Calculated properties

crystal  space group  system  functional  result
(102)-oriented orthorhombic GaCuTeS surface  I2_12_12_1, No. 24  -  r²SCAN+rVV10  surface energy γ 0.5 J/m^2
monoclinic Zr28Ti8In9Pb4C20Bi7Te  Cm, No. 8  -  r²SCAN  V/N 19 Å³ per atom
tetragonal SnNi2Co2Mn2Ge  P-4m2, No. 115  -  r²SCAN  bulk elastic modulus 162 GPa
orthorhombic RuMo5V6  Immm, No. 71  -  r²SCAN  bulk elastic modulus 245 GPa
orthorhombic neodymium iridate (Nd2Ir2O7)  Imm2, No. 44  -  r²SCAN  V/N 13 Å³ per atom
triclinic Mn8Ca6Na2H3Si15BO45  P1, No. 1  neutral Si vacancy (VSi), Si-rich  r²SCAN+U  formation enthalpy 4.8 eV
orthorhombic In2BiO2F5  Cmc2_1, No. 36  -  r²SCAN+rVV10  theoretical density 7.27 g cm⁻³; E_compound − E_competing phases 54 meV/atom; cohesive energy 4.23 eV per atom
hexagonal Sc2Y3Ge3  P6_3/mcm, No. 193  -  r²SCAN  theoretical density 5.19 g cm⁻³; E_compound − E_competing phases 2 meV/atom; cohesive energy 4.93 eV per atom; density of states at the Fermi energy 0.48 per eV per atom
monoclinic RuSc3Br4  P2_1/m, No. 11  -  r²SCAN+rVV10  calculated minimum direct energy gap 0.11 eV
CsSr2Ni2Ir4Ge2Si2As2  I4/mmm  -  r²SCAN  V/N 20 Å³ per atom
In18GeSb6S35  Pm  -  HSEsol  ΔHf -0.5 eV per atom
(100)-oriented perovskite IrSrO3 surface  -  -  r²SCAN  surface energy γ 1.1 J/m^2
Sn4As2Se  R-3m  -  r²SCAN+rVV10  modulus of rigidity (G) 31 GPa; modulus of elasticity in tension 78 GPa
Cd4PoSe3  I-42m  (102) surface  r²SCAN  surface energy γ 0.3 J/m^2
(101)-oriented tetragonal TiBa3S5 surface  I4/mcm, No. 140  slab: large  the study of adsorption in HSE06+D4 (starting from r²SCAN's structures)  H adsorption energy (HSE06+D4) -0.10 eV
orthorhombic MgCu2SiSe3S  Pmn2_1, No. 31  carriers: holes  HSE  mh* in the lightest direction (HSE06) 0.44 m0; HSE06 hole effective mass along the heaviest direction 2.13 m0; assured valence-band density of states effective mass at the HSE06 level 0.90 m0; hole Fermi surface complexity factor (HSE06) 1.1; assured HSE06 complexity factor for holes 0.9; minimum same-k energy spacing between the topmost valence band and the next near the valence band maximum in HSE06 0.17 eV
(001)-oriented tetragonal GaSc5S4 surface  I4/m, No. 87  -  RPBE  RPBE E_ads(NH3, molecular) -0.60 eV
Rb6Fe6SnSi17O48  P1  -  r²SCAN+U  calculated band-gap energy 3.6 eV
orthorhombic GdKOF2  Pnma, No. 62  -  r²SCAN  V/N 17 Å³ per atom
tetragonal SnZnCuAgTe4  I-4, No. 82  -  r²SCAN+rVV10  ΔHf -0.2 eV per atom
K3AgSn2O6  P21  -  HSE  calculated minimum direct energy gap 2.62 eV; calculated band gap in the presence of spin-orbit coupling 2.60 eV
monoclinic BiTlLi4O6  P2/c, No. 13  -  r²SCAN  theoretical density 6.90 g cm⁻³; E_compound − E_competing phases 31 meV/atom; cohesive energy 3.82 eV per atom
(001)-oriented orthorhombic Ti2Ca2SrO7 surface  Cmc2_1, No. 36  -  r²SCAN  surface energy γ 1.2 J/m^2
cubic Ni6Li2O7  Fm-3m, No. 225  -  two-component LDA  positron lifetime in the defect-free lattice 111 ps
rutile GeO2  P42/mnm  Ga on Ge's site  r²SCAN, against HSE06's band edges  EA − EV of the dopant 0.66 eV; ionisation energy of the defect's deepest level with respect to the closer band edge 0.66 eV
cubic ThBeO3  Pm-3m, No. 221  -  HSE  calculated minimum direct energy gap 4.02 eV; calculated band gap in the presence of spin-orbit coupling 3.86 eV
monoclinic Ru8Bi2BaO24  Cm, No. 8  -  HSE  calculated minimum direct energy gap 1.97 eV
orthorhombic GaScS3  Pnma, No. 62  -  r²SCAN  theoretical density 3.04 g cm⁻³; E_compound − E_competing phases 3 meV/atom; cohesive energy 4.65 eV per atom
Ag2Mg29GeO32  Cmmm  -  r²SCAN  ΔG_OH* 0.90 eV
Ge2SiO6  C2/m  -  HSE  calculated band-gap energy 5.4 eV
tetragonal In3CdMgCu3Si4S16  P-4, No. 81  -  r²SCAN  V/N 22 Å³ per atom
orthorhombic Bi4Pb3Pd3  Cmcm, No. 63  -  r²SCAN  V/N 27 Å³ per atom